Computed values

| formula | space group | system | theory | remark | result |
|---|---|---|---|---|---|
| Ru5 Ta1 Ti4 | P4/mmm | (101) facet, film thickness 12.0 Å | GAM | doubtful: it includes the strain energy of another functional's geometry | surface energy per unit area 3.4 J/m^2 |
| TaNb2W3 | P4/mmm | (110) surface, 4.5 Å film | HSE06 | - | work function φ 4.6 eV |
| Bi1 Nb5 | Cmmm | (100) facet, film thickness 6.9 Å | r2SCAN | - | average nearest-neighbour interatomic distance 2.849 Å; geometric slab thickness excluding atomic radii 4.887 Å; shortest interatomic distance d_min 2.805 Å |
| CaPd2InGa | P4/nmm | (100) surface, 6.5 Å film | HSE06 | - | work function φ 3.8 eV |
| CdHgTe2 | P21/c | sheet, 3 layers | HSE06+D3(BJ) | - | conduction band minimum below the vacuum level 4.3 eV |
| Al2 Se4 Te1 | I4/m | - | r²SCAN+D3(BJ) | - | hole conductivity effective mass (directional harmonic mean) 0.922 m0 |
| Au2Ni3Sn2 | R-3m | (0001) surface, 13.5 Å film | r2SCAN | - | average nearest-neighbour interatomic distance 2.555 Å; geometric slab thickness excluding atomic radii 11.79 Å; shortest interatomic distance d_min 2.496 Å |
| Se6 Ti1 Zr2 | P-3m1 | - | B3LYP | - | calculated max. energy gap near EF 1.001 eV; calculated energy gap between occupied and unoccupied states 1.001 eV |